First-principles data

At the HSE06 hybrid DFT level, thortveitite-type YPS shows a calculated minimum direct band gap of 6.649 eV.